Q: What does PBEsol + Boltzmann transport with a constant mean free path give for hexagonal Cu2La (space group No. 191) (r²SCAN geometry) (remark: the same calculation in r2SCAN missed its lab check; the mean Hall coefficient's sign depends on the scattering that is assumed)?
A: The ordinary weak-field Hall coefficient at 295 K (negative if electron-like) (field along a) is 0.365 ×10⁻¹⁰ m³/C, the ordinary weak-field Hall coefficient at 295 K (negative if electron-like) (field along c) is -0.044 ×10⁻¹⁰ m³/C and the ordinary weak-field Hall coefficient at 295 K (negative if electron-like) (averaged over directions) is 0.228 ×10⁻¹⁰ m³/C.

Q: What does r²SCAN + Boltzmann transport with a constant relaxation time give for hexagonal ZnBaSi (space group No. 194) (r²SCAN geometry) (remark: this method missed its lab check on Hall coefficients for a constant mean free path; the mean Hall coefficient's sign depends on the scattering that is assumed; so anisotropic that a polycrystal's value can lie far from the mean)?
A: The ordinary weak-field Hall coefficient at 295 K (negative if electron-like) (field along a) is -12.7 ×10⁻¹⁰ m³/C, the ordinary weak-field Hall coefficient at 295 K (negative if electron-like) (field along c) is 44.4 ×10⁻¹⁰ m³/C and the ordinary weak-field Hall coefficient at 295 K (negative if electron-like) (averaged over directions) is 6.34 ×10⁻¹⁰ m³/C.

Q: What does LAK + Boltzmann transport with a constant mean free path give for orthorhombic Rh2Si (space group No. 62) (r²SCAN geometry, b < a < c setting) (remark: the same calculation in r2SCAN missed its lab check)?
A: The ordinary weak-field Hall coefficient at 295 K (negative if electron-like) (field along a) is 0.211 ×10⁻¹⁰ m³/C, the ordinary weak-field Hall coefficient at 295 K (negative if electron-like) (field along b) is -2.18 ×10⁻¹⁰ m³/C, the ordinary weak-field Hall coefficient at 295 K (negative if electron-like) (field along c) is -3.31 ×10⁻¹⁰ m³/C and the ordinary weak-field Hall coefficient at 295 K (negative if electron-like) (averaged over directions) is -1.76 ×10⁻¹⁰ m³/C.

Q: What does RPBE + Boltzmann transport with electron-phonon scattering give for D022 Pd3Ta (space group No. 139) (remark: the same calculation in r2SCAN missed its lab check on Hall coefficients for a constant mean free path)?
A: The ordinary weak-field Hall coefficient at 295 K (negative if electron-like) (field along a) is 4.29 ×10⁻¹⁰ m³/C, the ordinary weak-field Hall coefficient at 295 K (negative if electron-like) (field along c) is 3.54 ×10⁻¹⁰ m³/C, the ordinary weak-field Hall coefficient at 295 K (negative if electron-like) (averaged over directions) is 4.04 ×10⁻¹⁰ m³/C and the phonon-limited Hall mobility at 295 K (from the means over directions) is 37 cm²/(V s).

Q: What does r²SCAN+SOC + Boltzmann transport with a constant mean free path give for cubic InPtLi2 (space group No. 216) (r²SCAN geometry) (remark: the same calculation in r2SCAN missed its lab check; the mean Hall coefficient's sign depends on the scattering that is assumed)?
A: The ordinary weak-field Hall coefficient at 295 K (negative if electron-like) is -0.239 ×10⁻¹⁰ m³/C.

Task: estimate the PBEsol + Boltzmann transport with a constant mean free path result for ZrRhSn (space group P-62m) (r2SCAN structure) (remark: the same calculation in r2SCAN missed its lab check; so anisotropic that a polycrystal's value can lie far from the mean).
Answer: ordinary weak-field Hall coefficient at 295 K (negative if electron-like) (field along a) 14.0 ×10⁻¹⁰ m³/C, ordinary weak-field Hall coefficient at 295 K (negative if electron-like) (field along c) 28.5 ×10⁻¹⁰ m³/C and ordinary weak-field Hall coefficient at 295 K (negative if electron-like) (averaged over directions) 18.8 ×10⁻¹⁰ m³/C

Q: What does PBEsol + Boltzmann transport with a constant relaxation time give for tetragonal ZnPt5P (space group No. 123) (r²SCAN geometry) (remark: the same calculation in r2SCAN missed its lab check on Hall coefficients for a constant mean free path)?
A: The ordinary weak-field Hall coefficient at 295 K (negative if electron-like) (field along a) is 4.97 ×10⁻¹⁰ m³/C, the ordinary weak-field Hall coefficient at 295 K (negative if electron-like) (field along c) is 2.27 ×10⁻¹⁰ m³/C and the ordinary weak-field Hall coefficient at 295 K (negative if electron-like) (averaged over directions) is 4.07 ×10⁻¹⁰ m³/C.

Task: estimate the LAK + Boltzmann transport with a constant relaxation time result for tetragonal In4La3Ge (space group No. 140) (r²SCAN geometry) (remark: the same calculation in r2SCAN missed its lab check on Hall coefficients for a constant mean free path; the mean Hall coefficient's sign depends on the scattering that is assumed).
Answer: ordinary weak-field Hall coefficient at 295 K (negative if electron-like) (field along a) -7.27 ×10⁻¹⁰ m³/C, ordinary weak-field Hall coefficient at 295 K (negative if electron-like) (field along c) 10.6 ×10⁻¹⁰ m³/C and ordinary weak-field Hall coefficient at 295 K (negative if electron-like) (averaged over directions) -1.30 ×10⁻¹⁰ m³/C

Q: What does r²SCAN + Boltzmann transport with electron-phonon scattering give for Cu3Au-type ZnPt3 (remark: this method missed its lab check on Hall coefficients for a constant mean free path)?
A: The ordinary weak-field Hall coefficient at 295 K (negative if electron-like) is 0.815 ×10⁻¹⁰ m³/C and the phonon-limited Hall mobility at 295 K is 5.5 cm²/(V s).

Q: What does LAK + Boltzmann transport with a constant relaxation time give for Ni2Zn3Ge (space group Fd-3m) (r2SCAN structure) (remark: the same calculation in r2SCAN missed its lab check on Hall coefficients for a constant mean free path)?
A: The ordinary weak-field Hall coefficient at 295 K (negative if electron-like) is 2.21 ×10⁻¹⁰ m³/C.

Q: What does r²SCAN + Boltzmann transport with a constant mean free path give for full-Heusler SnHfNi2 (space group No. 225) (r²SCAN geometry) (remark: this method missed its lab check)?
A: The ordinary weak-field Hall coefficient at 295 K (negative if electron-like) is 3.19 ×10⁻¹⁰ m³/C.

Task: estimate the HSE06 + Boltzmann transport with a constant relaxation time result for TiRuGe (space group Ima2) (r2SCAN structure, axes c < a < b) (remark: the same calculation in r2SCAN missed its lab check on Hall coefficients for a constant mean free path; so anisotropic that a polycrystal's value can lie far from the mean).
Answer: ordinary weak-field Hall coefficient at 295 K (negative if electron-like) (field along a) -7.00 ×10⁻¹⁰ m³/C, ordinary weak-field Hall coefficient at 295 K (negative if electron-like) (field along b) 10.3 ×10⁻¹⁰ m³/C, ordinary weak-field Hall coefficient at 295 K (negative if electron-like) (field along c) -6.76 ×10⁻¹⁰ m³/C and ordinary weak-field Hall coefficient at 295 K (negative if electron-like) (averaged over directions) -1.16 ×10⁻¹⁰ m³/C

Task: estimate the r²SCAN+SOC + Boltzmann transport with a constant relaxation time result for hexagonal Pb3CuHf5 (space group No. 193) (r²SCAN geometry) (remark: the same calculation in r2SCAN missed its lab check on Hall coefficients for a constant mean free path; a component's sign depends on the scattering that is assumed; may not be converged; so anisotropic that a polycrystal's value can lie far from the mean).
Answer: ordinary weak-field Hall coefficient at 295 K (negative if electron-like) (field along a) -0.622 ×10⁻¹⁰ m³/C, ordinary weak-field Hall coefficient at 295 K (negative if electron-like) (field along c) -5.91 ×10⁻¹⁰ m³/C and ordinary weak-field Hall coefficient at 295 K (negative if electron-like) (averaged over directions) -2.38 ×10⁻¹⁰ m³/C

Q: What does PBEsol + Boltzmann transport with a constant mean free path give for hexagonal HgKAs (space group No. 194) (r²SCAN geometry) (remark: the same calculation in r2SCAN missed its lab check; without dispersion, so weakly bound layers or chains may lie too far apart; its Fermi surface is small, so slight doping could change this greatly; it has a gap, or nearly one, in some functional, so may be no metal; the mean Hall coefficient's sign depends on the scattering that is assumed; may not be converged; so anisotropic that a polycrystal's value can lie far from the mean)?
A: The ordinary weak-field Hall coefficient at 295 K (negative if electron-like) (field along a) is 318 ×10⁻¹⁰ m³/C, the ordinary weak-field Hall coefficient at 295 K (negative if electron-like) (field along c) is -333 ×10⁻¹⁰ m³/C and the ordinary weak-field Hall coefficient at 295 K (negative if electron-like) (averaged over directions) is 101 ×10⁻¹⁰ m³/C.

Q: What does PBEsol + Boltzmann transport with a constant relaxation time give for orthorhombic GaAu (space group No. 62) (r²SCAN geometry, b < a < c setting) (remark: the same calculation in r2SCAN missed its lab check on Hall coefficients for a constant mean free path; so anisotropic that a polycrystal's value can lie far from the mean)?
A: The ordinary weak-field Hall coefficient at 295 K (negative if electron-like) (field along a) is 0.367 ×10⁻¹⁰ m³/C, the ordinary weak-field Hall coefficient at 295 K (negative if electron-like) (field along b) is -0.752 ×10⁻¹⁰ m³/C, the ordinary weak-field Hall coefficient at 295 K (negative if electron-like) (field along c) is -0.239 ×10⁻¹⁰ m³/C and the ordinary weak-field Hall coefficient at 295 K (negative if electron-like) (averaged over directions) is -0.208 ×10⁻¹⁰ m³/C.

Task: estimate the HSE06 + Boltzmann transport with a constant relaxation time result for cubic In7Pt3 (space group No. 229) (r²SCAN geometry) (remark: the same calculation in r2SCAN missed its lab check on Hall coefficients for a constant mean free path; the mean Hall coefficient's sign depends on the scattering that is assumed).
Answer: ordinary weak-field Hall coefficient at 295 K (negative if electron-like) -1.40 ×10⁻¹⁰ m³/C